Relaxed structures from a DFT study of the reaction O-Ni(dmap)* + H2O → O-Ni(OH)* + Hdmap (co-reactant's ligand exchange; following O-H* + Ni(dmap)2 → O-Ni(dmap)* + Hdmap; the grafted Ni is bonded to one O of the surface; dmap = 1-dimethylamino-2-propoxo) on α-cristobalite SiO2(101) with 4.9 single silanols per nm²

They can include metastable forms and reference structures, such as a clean host or a free molecule. Learned potentials proposed many of the starting structures, and made any amorphous part.

A slab (C5H27NNiO65Si32), relaxed in r2SCAN+rVV10 with the first 40 atoms held:
131
Lattice="12.8567 0 0 -2.0524 12.6918 0 0 0 25" pbc="T T F"
H 7.08 2.814 6
H 3.353 5.987 6
H -0.375 9.16 6
H 8.755 12.333 6
H 1.73 0.184 6.474
H 10.859 3.357 6.474
H 7.132 6.53 6.474
H 3.405 9.703 6.474
O 5.86 1.102 7.332
O 2.133 4.275 7.332
O 11.262 7.448 7.332
O 7.535 10.621 7.332
Si 6.589 2.542 7.355
Si 2.862 5.715 7.355
Si -0.866 8.888 7.355
Si 8.264 12.061 7.355
Si 2.254 0.295 7.843
O 9.267 0.518 7.774
Si 11.383 3.467 7.843
O 5.539 3.691 7.774
Si 7.656 6.64 7.843
O 1.812 6.864 7.774
Si 3.929 9.813 7.843
O 10.941 10.037 7.774
O 0 2.816 7.898
O 9.129 5.989 7.898
O 5.402 9.162 7.898
O 1.675 12.335 7.898
Si 5.232 0.017 8.345
O 2.383 1.84 8.29
Si 1.505 3.19 8.345
O 11.512 5.013 8.29
Si 10.634 6.363 8.345
O 7.785 8.186 8.29
Si 6.907 9.536 8.345
O 4.058 11.358 8.29
O 7.806 2.577 8.414
O 4.078 5.75 8.414
O 0.351 8.923 8.414
O 9.481 12.096 8.414
Si 9.109 1.721 8.85
Si 10.773 11.238 8.844
O 10.406 2.681 8.86
Si 5.377 4.89 8.855
O 6.678 5.847 8.863
Si 1.65 8.068 8.857
O 2.955 9.019 8.865
O -0.773 12.184 8.867
O 5.307 0.63 9.83
O 1.539 3.824 9.826
O 10.66 7.002 9.825
O 6.897 10.153 9.839
O 5.185 4.303 10.348
O 10.503 10.657 10.326
O 8.959 1.15 10.351
O 1.439 7.556 10.378
O 0.053 2.17 11.224
O 9.122 5.38 11.212
O 1.722 11.715 11.232
Si 4.602 0.425 11.258
Si 0.872 3.569 11.268
Si 9.961 6.765 11.253
O 5.447 8.55 11.342
Si 6.251 9.957 11.305
O 3.597 1.654 11.5
O -0.13 4.797 11.591
O 8.972 7.992 11.587
O 5.276 11.196 11.643
Si 11.013 10.865 11.842
Si 9.408 1.408 11.886
Si 5.612 4.515 11.896
Si 1.887 7.744 11.925
O -0.37 10.22 11.975
O 10.867 0.799 12.209
O 9.514 2.985 12.223
O 7.095 3.928 12.173
O 3.349 7.124 12.16
O -1.682 12.424 12.214
O 5.705 6.085 12.257
Si 1.131 10.677 12.309
O 5.717 0.399 12.433
Si 12.434 1.13 12.38
O 2.004 3.538 12.417
Si 8.641 4.333 12.358
O 11.105 6.728 12.397
Si 4.9 7.475 12.432
O 1.981 9.309 12.371
O 7.431 9.96 12.412
Si -0.405 5.9 12.742
O 8.321 0.682 12.824
Si 3.327 2.649 12.765
O 4.572 3.711 12.837
Si 8.744 9.089 12.759
O 10.01 10.095 12.846
Si 5.048 12.31 12.807
O 0.823 6.947 12.851
O -0.09 1.779 13.84
O 8.88 5.02 13.824
O 1.189 11.456 13.775
O 5.05 8.051 13.938
H 0.852 1.738 14.081
O 3.048 1.808 14.09
H 9.796 5.001 14.135
O -0.727 5.15 14.155
H 8.651 7.4 14.221
O 8.46 8.344 14.175
H 5.904 8.407 14.207
H -0.374 4.259 14.261
O 4.962 11.666 14.273
H 1.536 10.915 14.52
H 4.091 11.542 14.726
Ni 3.949 0.363 14.842
H 6.232 2.237 14.893
H 4.849 3.31 15.17
C 5.522 2.599 15.636
O 2.68 11.607 15.645
N 4.748 1.46 16.175
H 6.616 0.535 16.416
H 2.974 2.547 16.415
H 6.064 3.082 16.456
H 4.912 10.843 16.91
C 5.67 0.577 16.96
C 3.659 1.975 17.035
C 3.025 11.878 16.99
H 3.548 9.844 17.428
H 3.127 1.143 17.493
C 3.998 10.834 17.505
H 2.118 11.865 17.614
H 4.084 2.612 17.818
H 5.841 1.019 17.948
H 4.251 11.019 18.55

A slab (C5H27NNiO65Si32), relaxed in r2SCAN+rVV10 with the first 40 atoms held:
131
Lattice="12.8567 0 0 -2.0524 12.6918 0 0 0 25" pbc="T T F"
H 7.08 2.814 6
H 3.353 5.987 6
H -0.375 9.16 6
H 8.755 12.333 6
H 1.73 0.184 6.474
H 10.859 3.357 6.474
H 7.132 6.53 6.474
H 3.405 9.703 6.474
O 5.86 1.102 7.332
O 2.133 4.275 7.332
O 11.262 7.448 7.332
O 7.535 10.621 7.332
Si 6.589 2.542 7.355
Si 2.862 5.715 7.355
Si -0.866 8.888 7.355
Si 8.264 12.061 7.355
Si 2.254 0.295 7.843
O 9.267 0.518 7.774
Si 11.383 3.467 7.843
O 5.539 3.691 7.774
Si 7.656 6.64 7.843
O 1.812 6.864 7.774
Si 3.929 9.813 7.843
O 10.941 10.037 7.774
O 0 2.816 7.898
O 9.129 5.989 7.898
O 5.402 9.162 7.898
O 1.675 12.335 7.898
Si 5.232 0.017 8.345
O 2.383 1.84 8.29
Si 1.505 3.19 8.345
O 11.512 5.013 8.29
Si 10.634 6.363 8.345
O 7.785 8.186 8.29
Si 6.907 9.536 8.345
O 4.058 11.358 8.29
O 7.806 2.577 8.414
O 4.078 5.75 8.414
O 0.351 8.923 8.414
O 9.481 12.096 8.414
Si 9.109 1.721 8.849
Si 10.774 11.238 8.845
O 10.406 2.681 8.86
Si 5.377 4.89 8.855
O 6.678 5.847 8.862
Si 1.65 8.068 8.857
O 2.954 9.019 8.865
O -0.773 12.184 8.867
O 5.302 0.628 9.833
O 1.538 3.825 9.826
O 10.659 7.003 9.824
O 6.898 10.155 9.838
O 5.187 4.303 10.347
O 10.506 10.658 10.327
O 8.958 1.149 10.351
O 1.44 7.548 10.375
O 0.056 2.166 11.224
O 9.126 5.38 11.213
O 1.717 11.713 11.236
Si 4.598 0.423 11.262
Si 0.871 3.569 11.268
Si 9.962 6.766 11.253
O 5.445 8.553 11.339
Si 6.25 9.959 11.303
O 3.597 1.655 11.51
O -0.136 4.793 11.59
O 8.972 7.993 11.587
O 5.276 11.199 11.639
Si 11.015 10.863 11.845
Si 9.408 1.407 11.885
Si 5.617 4.519 11.893
Si 1.89 7.735 11.92
O -0.369 10.217 11.98
O 10.867 0.796 12.205
O 9.517 2.984 12.222
O 7.099 3.928 12.171
O 3.354 7.116 12.154
O -1.681 12.423 12.22
O 5.715 6.089 12.25
Si 1.135 10.669 12.312
O 5.711 0.394 12.44
Si 12.433 1.128 12.379
O 2.003 3.543 12.415
Si 8.644 4.333 12.358
O 11.107 6.731 12.396
Si 4.902 7.475 12.428
O 1.985 9.3 12.362
O 7.43 9.963 12.41
Si -0.406 5.898 12.741
O 8.318 0.685 12.823
Si 3.33 2.66 12.768
O 4.574 3.722 12.836
O 0.828 6.939 12.849
Si 8.742 9.09 12.758
O 10.009 10.095 12.847
Si 5.048 12.31 12.805
O -0.099 1.782 13.839
O 8.883 5.018 13.824
O 1.206 11.439 13.779
O 5.05 8.05 13.934
H 0.841 1.747 14.086
O 3.063 1.832 14.101
H 9.8 4.999 14.135
O -0.731 5.15 14.154
H 8.653 7.403 14.224
O 8.453 8.345 14.173
H 5.905 8.397 14.208
H -0.378 4.259 14.262
O 4.969 11.66 14.27
H 1.564 10.909 14.524
H 4.102 11.539 14.729
Ni 3.976 0.394 14.853
H 6.282 2.286 14.915
H 4.891 3.347 15.192
C 5.573 2.645 15.659
O 2.697 11.629 15.67
N 4.81 1.504 16.206
H 6.67 0.56 16.397
H 3.043 2.592 16.476
H 6.116 3.139 16.472
H 4.967 10.868 16.882
C 5.737 0.607 16.961
C 3.084 11.908 17.002
C 3.733 2.01 17.082
H 3.613 9.876 17.44
H 3.202 1.175 17.536
C 4.066 10.865 17.499
H 2.193 11.901 17.65
H 4.164 2.638 17.87
H 5.937 1.035 17.95
H 4.346 11.056 18.537

A slab (C5H27NNiO65Si32), relaxed in r2SCAN+rVV10 with the first 40 atoms held:
131
Lattice="12.8567 0 0 -2.0524 12.6918 0 0 0 25" pbc="T T F"
H 7.08 2.814 6
H 3.353 5.987 6
H -0.375 9.16 6
H 8.755 12.333 6
H 1.73 0.184 6.474
H 10.859 3.357 6.474
H 7.132 6.53 6.474
H 3.405 9.703 6.474
O 5.86 1.102 7.332
O 2.133 4.275 7.332
O 11.262 7.448 7.332
O 7.535 10.621 7.332
Si 6.589 2.542 7.355
Si 2.862 5.715 7.355
Si -0.866 8.888 7.355
Si 8.264 12.061 7.355
Si 2.254 0.295 7.843
O 9.267 0.518 7.774
Si 11.383 3.467 7.843
O 5.539 3.691 7.774
Si 7.656 6.64 7.843
O 1.812 6.864 7.774
Si 3.929 9.813 7.843
O 10.941 10.037 7.774
O 0 2.816 7.898
O 9.129 5.989 7.898
O 5.402 9.162 7.898
O 1.675 12.335 7.898
Si 5.232 0.017 8.345
O 2.383 1.84 8.29
Si 1.505 3.19 8.345
O 11.512 5.013 8.29
Si 10.634 6.363 8.345
O 7.785 8.186 8.29
Si 6.907 9.536 8.345
O 4.058 11.358 8.29
O 7.806 2.577 8.414
O 4.078 5.75 8.414
O 0.351 8.923 8.414
O 9.481 12.096 8.414
Si 10.774 11.237 8.848
Si 9.105 1.72 8.857
O 10.407 2.676 8.862
Si 5.375 4.894 8.853
O 6.681 5.844 8.864
Si 1.652 8.07 8.852
O 2.955 9.022 8.863
O -0.773 12.184 8.866
O 5.311 0.623 9.835
O 1.515 3.812 9.836
O 10.658 6.968 9.841
O 6.957 10.167 9.821
O 10.524 10.651 10.332
O 8.919 1.166 10.364
O 5.139 4.354 10.355
O 1.457 7.559 10.372
O 0.019 2.175 11.249
O 1.683 11.738 11.229
Si 4.6 0.424 11.26
Si 0.854 3.567 11.288
O 9.143 5.366 11.303
Si 9.995 6.745 11.292
O 5.471 8.526 11.252
Si 6.275 9.934 11.253
O 3.636 1.678 11.514
O 5.27 11.162 11.536
O -0.124 4.807 11.633
O 9.008 7.986 11.601
Si 9.361 1.37 11.911
Si 5.602 4.53 11.894
Si 1.921 7.767 11.909
Si 11.017 10.864 11.855
O -0.364 10.225 12.022
O 7.07 3.887 12.081
O 3.391 7.157 12.143
O 10.829 0.76 12.178
O -1.701 12.427 12.219
O 9.442 2.93 12.323
O 5.735 6.091 12.323
O 2.024 9.337 12.343
Si 1.141 10.688 12.319
O 5.711 0.337 12.443
Si 12.386 1.119 12.383
O 1.995 3.509 12.425
Si 8.598 4.304 12.404
O 11.142 6.716 12.428
Si 4.947 7.496 12.396
O 7.422 9.94 12.391
O 8.299 0.577 12.84
Si 3.338 2.665 12.78
O 4.558 3.755 12.848
Si -0.345 5.923 12.793
O 0.865 6.997 12.847
Si 8.746 9.086 12.761
Si 5.03 12.204 12.753
O 10.012 10.088 12.856
O 1.252 11.458 13.788
O -0.221 1.749 13.862
O 8.775 4.894 13.906
O 5.267 8.144 13.861
H 8.781 5.846 14.047
H 5.058 9.082 13.991
H 0.707 1.827 14.125
O 3.117 1.827 14.113
O 4.894 11.342 14.113
O 8.494 8.325 14.179
H 11.982 4.411 14.343
O -0.423 5.255 14.262
H 7.559 8.263 14.414
H 1.582 10.908 14.525
H 4.097 11.462 14.708
Ni 4.057 0.409 14.846
H 6.347 2.325 14.815
H 4.965 3.381 15.144
C 5.666 2.683 15.587
O 2.812 11.654 15.662
N 4.926 1.54 16.163
H 6.797 0.61 16.306
H 6.24 3.179 16.376
H 3.159 2.618 16.473
H 5.123 10.924 16.831
C 5.88 0.658 16.899
C 3.237 11.958 16.978
C 3.872 2.049 17.065
H 3.788 9.937 17.446
H 3.36 1.216 17.543
C 4.237 10.93 17.469
H 2.364 11.957 17.648
H 4.321 2.688 17.834
H 6.114 1.101 17.874
H 4.546 11.144 18.494

A slab (C5H27NNiO65Si32), relaxed in r2SCAN+rVV10 with the first 40 atoms held:
131
Lattice="12.8567 0 0 -2.0524 12.6918 0 0 0 25" pbc="T T F"
H 7.08 2.814 6
H 3.353 5.987 6
H -0.375 9.16 6
H 8.755 12.333 6
H 1.73 0.184 6.474
H 10.859 3.357 6.474
H 7.132 6.53 6.474
H 3.405 9.703 6.474
O 5.86 1.102 7.332
O 2.133 4.275 7.332
O 11.262 7.448 7.332
O 7.535 10.621 7.332
Si 6.589 2.542 7.355
Si 2.862 5.715 7.355
Si -0.866 8.888 7.355
Si 8.264 12.061 7.355
Si 2.254 0.295 7.843
O 9.267 0.518 7.774
Si 11.383 3.467 7.843
O 5.539 3.691 7.774
Si 7.656 6.64 7.843
O 1.812 6.864 7.774
Si 3.929 9.813 7.843
O 10.941 10.037 7.774
O 0 2.816 7.898
O 9.129 5.989 7.898
O 5.402 9.162 7.898
O 1.675 12.335 7.898
Si 5.232 0.017 8.345
O 2.383 1.84 8.29
Si 1.505 3.19 8.345
O 11.512 5.013 8.29
Si 10.634 6.363 8.345
O 7.785 8.186 8.29
Si 6.907 9.536 8.345
O 4.058 11.358 8.29
O 7.806 2.577 8.414
O 4.078 5.75 8.414
O 0.351 8.923 8.414
O 9.481 12.096 8.414
Si 9.099 1.719 8.85
Si 5.379 4.892 8.849
O 10.406 2.67 8.863
O 6.68 5.849 8.865
Si 1.648 8.068 8.863
O 2.958 9.012 8.863
Si 10.781 11.243 8.851
O -0.772 12.193 8.863
O 5.331 0.652 9.809
O 10.662 6.995 9.828
O 6.888 10.153 9.842
O 1.561 3.783 9.852
O 8.857 1.151 10.341
O 5.191 4.308 10.344
O 1.425 7.548 10.379
O 10.573 10.709 10.362
Si 4.608 0.366 11.209
O -0.005 2.142 11.181
O 9.172 5.341 11.223
O 1.816 11.626 11.181
Si 0.859 3.503 11.276
Si 9.99 6.74 11.266
O 5.471 8.517 11.341
Si 6.252 9.938 11.311
O 3.549 1.576 11.414
O -0.081 4.766 11.619
O 8.998 7.964 11.614
O 5.249 11.155 11.673
Si 9.358 1.353 11.866
Si 5.643 4.506 11.883
Si 1.887 7.742 11.925
Si 11.068 10.923 11.888
O 10.812 0.69 12.044
O 3.351 7.092 12.118
O -0.311 10.334 12.102
O 9.509 2.921 12.238
O 7.121 3.921 12.156
O 5.701 6.061 12.293
O -1.713 12.476 12.341
O 5.732 0.477 12.368
Si 12.324 1.153 12.367
Si 8.674 4.296 12.365
O 11.144 6.705 12.398
Si 4.888 7.456 12.426
O 1.999 9.284 12.382
O 7.446 9.944 12.406
Si 1.238 10.724 12.426
O 1.976 3.368 12.465
Si 3.375 2.601 12.64
O 4.594 3.647 12.786
Si -0.374 5.87 12.765
Si 8.774 9.092 12.757
O 10.035 10.107 12.841
Si 4.998 12.31 12.79
O 8.321 0.612 12.858
O 0.846 6.925 12.869
O 12.453 1.943 13.765
O 8.912 4.983 13.827
O 1.514 11.5 13.795
O 5.006 8.055 13.926
O 3.39 1.634 14.011
H 4.303 1.357 14.182
H -0.466 4.16 14.192
H 9.823 4.953 14.151
O -0.698 5.101 14.165
H 8.677 7.427 14.243
H 5.862 8.379 14.225
O 8.529 8.378 14.198
O 4.729 11.698 14.265
H 3.829 11.359 14.372
H 0.266 1.616 14.46
H -1.203 9.94 14.548
Ni 0.393 12.677 14.697
H 0.49 9.549 14.94
C -0.449 9.933 15.329
O 1.285 1.135 15.506
H 10.561 11.643 15.632
N -0.247 11.301 15.851
H 11.488 1.099 16.106
H -0.791 9.294 16.15
H 1.715 10.866 16.444
C -1.539 11.806 16.404
C 0.662 0.598 16.654
C 12.187 1.274 16.925
C 0.8 11.239 16.899
H 12.336 2.35 17.025
H -1.808 11.225 17.294
H 0.978 12.226 17.317
H 1.313 0.76 17.528
H 0.48 10.555 17.694
H 11.747 0.902 17.852

A slab (C5H27NNiO65Si32), relaxed in r2SCAN+rVV10 with the first 40 atoms held:
131
Lattice="12.8567 0 0 -2.0524 12.6918 0 0 0 25" pbc="T T F"
H 7.08 2.814 6
H 3.353 5.987 6
H -0.375 9.16 6
H 8.755 12.333 6
H 1.73 0.184 6.474
H 10.859 3.357 6.474
H 7.132 6.53 6.474
H 3.405 9.703 6.474
O 5.86 1.102 7.332
O 2.133 4.275 7.332
O 11.262 7.448 7.332
O 7.535 10.621 7.332
Si 6.589 2.542 7.355
Si 2.862 5.715 7.355
Si -0.866 8.888 7.355
Si 8.264 12.061 7.355
Si 2.254 0.295 7.843
O 9.267 0.518 7.774
Si 11.383 3.467 7.843
O 5.539 3.691 7.774
Si 7.656 6.64 7.843
O 1.812 6.864 7.774
Si 3.929 9.813 7.843
O 10.941 10.037 7.774
O 0 2.816 7.898
O 9.129 5.989 7.898
O 5.402 9.162 7.898
O 1.675 12.335 7.898
Si 5.232 0.017 8.345
O 2.383 1.84 8.29
Si 1.505 3.19 8.345
O 11.512 5.013 8.29
Si 10.634 6.363 8.345
O 7.785 8.186 8.29
Si 6.907 9.536 8.345
O 4.058 11.358 8.29
O 7.806 2.577 8.414
O 4.078 5.75 8.414
O 0.351 8.923 8.414
O 9.481 12.096 8.414
Si 10.781 11.244 8.849
Si 9.1 1.719 8.852
O 10.407 2.67 8.864
Si 5.377 4.89 8.854
O 6.68 5.846 8.865
Si 1.647 8.066 8.859
O 2.958 9.01 8.864
O -0.772 12.194 8.864
O 5.285 0.684 9.802
O 1.565 3.815 9.831
O 10.667 6.991 9.831
O 6.917 10.131 9.85
O 8.874 1.15 10.347
O 5.183 4.311 10.353
O 1.413 7.524 10.364
O 10.579 10.711 10.361
O 1.903 11.567 11.147
Si 4.649 0.332 11.234
O 0.081 2.127 11.186
O 9.213 5.311 11.228
Si 0.89 3.525 11.26
Si 10.014 6.719 11.275
Si 6.306 9.897 11.326
O 5.532 8.473 11.363
O 3.545 1.471 11.571
O -0.11 4.74 11.605
O 9.015 7.932 11.642
O 5.302 11.106 11.688
Si 9.398 1.332 11.868
Si 5.655 4.474 11.893
Si 1.912 7.69 11.899
Si -1.745 10.905 11.876
O 10.871 0.697 12.015
O 3.378 7.034 12.043
O 7.143 3.894 12.118
O -0.262 10.315 12.05
O 5.821 0.448 12.33
O 9.53 2.896 12.264
O 5.716 6.021 12.34
Si 12.384 1.137 12.352
O 2.044 3.475 12.404
Si 8.688 4.27 12.362
O 11.173 6.699 12.404
Si 4.897 7.416 12.421
O 2.033 9.226 12.366
O 7.496 9.908 12.428
Si 1.295 10.675 12.38
O -1.665 12.454 12.351
Si 3.371 2.603 12.693
O 4.632 3.6 12.809
Si -0.358 5.843 12.762
Si 8.835 9.069 12.783
O 10.095 10.087 12.841
Si 5.054 12.273 12.794
O 8.4 0.549 12.867
O 0.886 6.871 12.86
O 1.564 11.464 13.74
O 12.521 1.928 13.759
O 8.891 4.968 13.826
O 4.93 8.019 13.925
O 3.141 1.745 14.1
H -0.481 4.118 14.161
H 9.796 4.953 14.166
O -0.663 5.07 14.164
O 8.67 8.386 14.247
H 5.661 8.579 14.195
H 8.627 7.423 14.272
O 4.748 11.648 14.257
H 3.805 11.457 14.372
H 0.246 1.529 14.473
H -0.973 9.701 14.483
Ni 0.415 12.547 14.699
H 2.627 2.181 14.799
H 0.721 9.408 14.948
C -0.258 9.724 15.301
H 10.651 11.341 15.524
O 1.258 0.941 15.572
N -0.163 11.093 15.85
H 11.436 0.705 15.964
H -0.599 9.047 16.092
C -1.501 11.52 16.341
H 1.797 10.773 16.52
C 0.59 0.312 16.653
C 12.053 0.882 16.846
C 0.842 11.088 16.936
H 12.109 1.958 17.015
H 11.058 10.902 17.198
H 0.948 12.083 17.362
H 1.165 0.482 17.576
H 11.567 0.425 17.71
H 0.538 10.385 17.721

A slab (C5H27NNiO65Si32), relaxed in r2SCAN+rVV10 with the first 40 atoms held:
131
Lattice="12.8567 0 0 -2.0524 12.6918 0 0 0 25" pbc="T T F"
H 7.08 2.814 6
H 3.353 5.987 6
H -0.375 9.16 6
H 8.755 12.333 6
H 1.73 0.184 6.474
H 10.859 3.357 6.474
H 7.132 6.53 6.474
H 3.405 9.703 6.474
O 5.86 1.102 7.332
O 2.133 4.275 7.332
O 11.262 7.448 7.332
O 7.535 10.621 7.332
Si 6.589 2.542 7.355
Si 2.862 5.715 7.355
Si -0.866 8.888 7.355
Si 8.264 12.061 7.355
Si 2.254 0.294 7.843
O 9.266 0.518 7.774
Si 11.383 3.467 7.843
O 5.539 3.691 7.774
Si 7.656 6.64 7.843
O 1.812 6.864 7.774
Si 3.929 9.813 7.843
O 10.942 10.037 7.774
O 0 2.816 7.898
O 9.129 5.989 7.898
O 5.402 9.162 7.898
O 1.675 12.335 7.898
Si 5.232 0.017 8.345
O 2.383 1.84 8.29
Si 1.505 3.19 8.345
O 11.512 5.013 8.29
Si 10.634 6.363 8.345
O 7.785 8.186 8.29
Si 6.907 9.536 8.345
O 4.058 11.358 8.29
O 7.806 2.577 8.414
O 4.078 5.75 8.414
O 0.351 8.923 8.414
O 9.48 12.096 8.414
Si 10.782 11.244 8.848
Si 9.099 1.716 8.856
O 10.406 2.669 8.865
Si 5.376 4.892 8.855
O 6.681 5.845 8.866
Si 1.648 8.068 8.858
O 2.959 9.011 8.864
O -0.772 12.196 8.864
O 5.292 0.687 9.798
O 1.562 3.808 9.835
O 10.643 6.978 9.84
O 6.935 10.147 9.838
O 8.869 1.133 10.346
O 5.171 4.33 10.359
O 1.416 7.543 10.371
O 10.595 10.702 10.358
Si 4.653 0.34 11.228
O 0.048 2.147 11.196
O 1.911 11.574 11.157
Si 0.882 3.53 11.266
O 9.231 5.311 11.301
Si 10.018 6.727 11.306
O 5.54 8.465 11.311
Si 6.316 9.89 11.302
O 3.549 1.479 11.554
O -0.093 4.762 11.614
O 9.023 7.943 11.681
O 5.287 11.083 11.654
Si 9.388 1.303 11.871
Si 5.653 4.475 11.898
Si 1.93 7.708 11.9
Si -1.728 10.915 11.869
O 10.864 0.675 12.018
O 3.402 7.061 12.029
O 7.133 3.876 12.096
O -0.245 10.325 12.062
O 5.828 0.455 12.322
O 9.508 2.865 12.268
O -1.648 12.469 12.321
Si 12.374 1.133 12.352
O 2.033 3.456 12.413
Si 8.674 4.244 12.395
O 5.719 6.017 12.373
O 11.202 6.723 12.41
Si 4.93 7.425 12.401
O 2.06 9.243 12.387
O 7.496 9.918 12.407
Si 1.307 10.688 12.396
Si 3.371 2.598 12.686
O 4.623 3.604 12.811
Si -0.333 5.866 12.773
Si 8.842 9.107 12.799
O 10.112 10.109 12.839
Si 5.038 12.238 12.767
O 8.395 0.496 12.867
O 0.915 6.891 12.867
O 12.502 1.9 13.772
O 1.59 11.475 13.76
O 8.802 4.868 13.888
O 5.125 8.035 13.896
H 4.934 8.969 14.039
O 3.169 1.722 14.089
H -0.478 4.146 14.178
O -0.611 5.105 14.184
H 9.69 5.063 14.208
O 4.654 11.539 14.188
O 8.743 8.509 14.302
H 3.688 11.532 14.304
H 0.256 1.525 14.47
H 8.006 7.919 14.486
H -1.087 9.821 14.505
Ni 0.446 12.582 14.699
H 2.666 2.152 14.804
H 0.616 9.445 14.871
C -0.325 9.806 15.277
O 1.335 1.005 15.577
H 10.663 11.475 15.642
N -0.136 11.165 15.833
H -0.651 9.142 16.085
H 11.553 0.891 16.167
H 1.839 10.749 16.396
C -1.433 11.631 16.412
C 0.731 0.417 16.716
C 0.922 11.093 16.869
C 12.239 1.05 17.001
H 12.357 2.124 17.147
H -1.685 11.017 17.285
H 1.09 12.072 17.311
H 1.381 0.569 17.591
H 0.621 10.384 17.649
H 11.797 0.628 17.905

A slab (C5H27NNiO65Si32), relaxed in r2SCAN+rVV10 with the first 40 atoms held:
131
Lattice="12.8567 0 0 -2.0524 12.6918 0 0 0 25" pbc="T T F"
H 7.08 2.814 6
H 3.353 5.987 6
H -0.375 9.16 6
H 8.755 12.333 6
H 1.73 0.184 6.474
H 10.859 3.357 6.474
H 7.132 6.53 6.474
H 3.405 9.703 6.474
O 5.86 1.102 7.332
O 2.133 4.275 7.332
O 11.262 7.448 7.332
O 7.535 10.621 7.332
Si 6.589 2.542 7.355
Si 2.862 5.715 7.355
Si -0.866 8.888 7.355
Si 8.264 12.061 7.355
Si 2.254 0.294 7.843
O 9.266 0.518 7.774
Si 11.383 3.467 7.843
O 5.539 3.691 7.774
Si 7.656 6.64 7.843
O 1.812 6.864 7.774
Si 3.929 9.813 7.843
O 10.942 10.037 7.774
O 0 2.816 7.898
O 9.129 5.989 7.898
O 5.402 9.162 7.898
O 1.675 12.335 7.898
Si 5.232 0.017 8.345
O 2.383 1.84 8.29
Si 1.505 3.19 8.345
O 11.512 5.013 8.29
Si 10.634 6.363 8.345
O 7.785 8.186 8.29
Si 6.907 9.536 8.345
O 4.058 11.358 8.29
O 7.806 2.577 8.414
O 4.078 5.75 8.414
O 0.351 8.923 8.414
O 9.48 12.096 8.414
Si 10.782 11.244 8.849
Si 9.099 1.716 8.855
O 10.406 2.669 8.865
Si 5.376 4.892 8.855
O 6.681 5.846 8.866
Si 1.648 8.067 8.858
O 2.958 9.011 8.864
O -0.772 12.196 8.864
O 5.288 0.685 9.8
O 1.563 3.81 9.834
O 10.644 6.979 9.84
O 6.937 10.147 9.837
O 8.869 1.132 10.345
O 5.172 4.33 10.358
O 1.417 7.538 10.368
O 10.594 10.708 10.361
Si 4.651 0.34 11.232
O 0.06 2.14 11.194
O 1.906 11.575 11.16
Si 0.884 3.529 11.264
O 9.236 5.308 11.3
Si 10.02 6.726 11.306
O 5.539 8.465 11.306
Si 6.316 9.889 11.3
O 3.553 1.482 11.567
O -0.099 4.755 11.611
O 9.023 7.94 11.68
O 5.287 11.082 11.651
Si 9.391 1.302 11.869
Si 5.657 4.477 11.897
Si 1.932 7.701 11.897
Si -1.729 10.912 11.873
O 10.869 0.674 12.012
O 3.405 7.056 12.026
O 7.136 3.875 12.093
O -0.248 10.318 12.063
O 5.828 0.449 12.326
O 9.512 2.863 12.268
O -1.647 12.465 12.335
Si 12.377 1.132 12.351
O 2.036 3.466 12.41
Si 8.677 4.242 12.394
O 5.727 6.02 12.368
O 11.204 6.724 12.409
Si 4.932 7.424 12.397
O 2.06 9.236 12.38
O 7.495 9.915 12.407
Si 1.306 10.68 12.393
Si 3.372 2.607 12.694
O 4.627 3.611 12.813
Si -0.334 5.861 12.77
Si 8.839 9.103 12.799
O 10.11 10.105 12.841
Si 5.042 12.236 12.766
O 8.399 0.494 12.865
O 0.918 6.882 12.864
O 12.499 1.908 13.767
O 1.58 11.461 13.76
O 8.805 4.866 13.887
O 5.127 8.035 13.892
H 4.938 8.97 14.035
O 3.163 1.744 14.099
H -0.483 4.14 14.173
O -0.615 5.099 14.181
H 9.693 5.059 14.208
O 4.668 11.533 14.188
O 8.738 8.502 14.3
H 3.703 11.522 14.312
H 0.24 1.528 14.474
H 8.002 7.912 14.483
H -1.099 9.778 14.532
Ni 0.428 12.563 14.704
H 2.645 2.17 14.803
H 0.605 9.417 14.904
C -0.341 9.766 15.31
O 1.301 0.982 15.579
H 10.638 11.428 15.646
N -0.168 11.123 15.868
H 11.508 0.841 16.127
H -0.665 9.091 16.11
C -1.467 11.597 16.421
H 1.804 10.725 16.452
C 0.683 0.391 16.708
C 0.879 11.065 16.912
C 12.18 1.009 16.971
H 12.283 2.085 17.118
H -1.733 11.002 17.304
H 1.036 12.049 17.349
H 1.318 0.556 17.593
H 0.58 10.361 17.698
H 11.728 0.583 17.869
